Computed values

r2SCAN+D3(BJ) run on WMoS3Se in Cm, neutral point defect Vac_{Mo}, 36-atom cell finished: average outward displacement of the defect's nearest neighbors = 0.017 Å, maximum host-atom displacement = 0.108 Å
DFT-PBEsol run on Sr2CaBN3 in P4/mmm, (110) facet, 10.4 Å film finished: calculated energy gap = 0.98 eV
PET-OMAD-S (machine-learned potential) run on MgHg2Zn2Te5 in R3m finished: B0 = 41 GPa
SevenNet-0 (machine-learned potential) run on hexagonal FeGe in P6/mmm, (10-11) facet, 7.7 Å film finished: surface energy γ = 1.53 J/m²
DFT-PBEsol run on InGaAl2P2Sb2 in Cm, (010) surface, 6.2 Å film finished: conduction band minimum below the vacuum level = 4.51 eV
PET-OMAD-S (machine-learned potential) run on Ba4AuAg2 in C2/m finished: B0 = 20 GPa
DFT-r2SCAN run on tetragonal Na3SbS4, (100) facet, 10.6 Å film finished: ionization potential = 6.45 eV
vdW-DF-cx run on IrPdNi2Si2 in P4mm finished: electronic DOS in a window of about ±0.4 eV centered on the Fermi energy = 0.383 states/eV per atom
DFT-r2SCAN run on MoRh in P4/mmm, (110) facet, 11.5 Å film finished: mean NN distance = 2.642 Å, distance between the top and bottom atomic planes of the slab = 9.493 Å, shortest interatomic distance d_min = 2.587 Å
WC run on FeCoGaSi in F-43m finished: electronic DOS in a window of about ±0.4 eV centered on the Fermi energy = 0.589 states/eV per atom
DFT-HSE06 run on Ga4GeSb2Te in I-42m, (100) facet, 6.0 Å film finished: mean NN distance = 2.546 Å, distance between the top and bottom atomic planes of the slab = 3.729 Å, shortest interatomic distance d_min = 2.454 Å
DFT-r2SCAN run on Ti5Te in Cmmm, (100) facet, 4.0 Å film finished: surface energy γ = 1.52 J/m²
PET-OMat-S (machine-learned potential) run on Ti4CuNi in P4/mmm finished: B0 = 127 GPa
DFT-PBEsol run on YBiS in P4/nmm (remark: doubtful) finished: electronic DOS in a window of about ±0.4 eV centered on the Fermi energy = 0.151 states/eV per atom
DFT-HSE06 run on K2SiP2 in Ibam, Al substituting for Si, 1 in 6 finished: calculated gap between the highest occupied and lowest unoccupied levels = 0.000 eV
MACE-MPA-0 (machine-learned potential) run on CuInSn in P4/nmm, (100) facet, 11.2 Å film finished: surface energy γ = 0.48 J/m²
HISS+SOC run on Sn2GeSe4 in C2/m finished: calculated energy gap = 0.00 eV
DFT-HSE06 run on Sc2Se3 in C2/c finished: calculated largest energy gap near the Fermi level = 1.377 eV, calculated gap between the highest occupied and lowest unoccupied levels = 1.377 eV [expt.: Sc2Se3 (Fddd): band gap 2.13 eV]
DFT (LDA) run on InAl3N4 in P2_1, point defect Si_{N} (site 1 of 4), 1 in 16 finished: net spin magnetisation per cell = 1 Bohr magnetons, maximum local spin moment = 0.440 Bohr magnetons
DFT (LDA) run on Al5As3Se3 in Pm, neutral point defect Vac_{As} (site 2 of 2), 33-atom cell, from the pure elements (remark: doubtful: it includes the strain energy of another functional's geometry) finished: E_f = 4.15 eV
DFT-HSE06 run on BiBO3 in P2_1/c, point defect Hf_{Bi}, 1 in 8 (remark: doubtful: two programs disagree under PBEsol) finished: ΔE_sub = -4.93 eV
HSE03 run on Y3Cu2In3 in P-62m, (10-10) facet, 19.4 Å film finished: workfunction = 3.43 eV
DFT-PBEsol run on Fe3Ni5 in R3m, (11-20) facet, 6.2 Å film finished: electronic DOS in a window of about ±0.2 eV centered on the Fermi energy = 1.250 states/eV per atom, spin polarization near EF = -72.04 %, maximum local spin moment = 2.970 Bohr magnetons
AM05 run on Pb4SnSe5 in Immm, (100) surface, 6.4 Å film (remark: doubtful: it includes the strain energy of another functional's geometry) finished: surface energy γ = 0.55 J/m²
DFT-HSE06 run on Ge4Si in Cm, neutral Ge vacancy (site 2 of 8), 50-atom cell finished: calculated largest energy gap near the Fermi level = 0.213 eV, calculated gap between the highest occupied and lowest unoccupied levels = 0.000 eV [expt.: undoped Ge0.8Si0.2 (alloy, Fd-3m): band gap 0.86 eV (single crystal)]
DFT-r2SCAN run on Ni3Cu2Ga in Cmmm, (100) facet, 3.7 Å film finished: mean NN distance = 2.405 Å, distance between the top and bottom atomic planes of the slab = 1.982 Å, shortest interatomic distance d_min = 2.398 Å
HSEsol run on MgLa2Au3Ga4 in P-4m2, neutral point defect C_{i}, 30-atom cell finished: electronic DOS in a window of about ±0.4 eV centered on the Fermi energy = 0.349 states/eV per atom
DFT-r2SCAN run on IrSn in P-3m1, point defect Si_{Sn}, 1 in 18 finished: ΔE_sub = -0.74 eV
WC run on Pb4SnS5 in C2/m, (110) facet, 7.8 Å film (remark: doubtful: it includes the strain energy of another functional's geometry) finished: surface energy γ = 0.57 J/m²
DFT-r2SCAN run on Pt7Sn3 in C2/m, (100) surface, 22.8 Å film finished: surface energy γ = 0.96 J/m²
DFT-PBEsol run on BaPt4In6 in I-42m finished: electronic DOS in a window of about ±0.4 eV centered on the Fermi energy = 0.360 states/eV per atom
DFT-HSE06 run on Y2ZrO5 in C2/c, neutral point defect Vac_{O} (site 3 of 3), 32-atom cell finished: average outward displacement of the defect's nearest neighbors = 0.034 Å, maximum host-atom displacement = 0.053 Å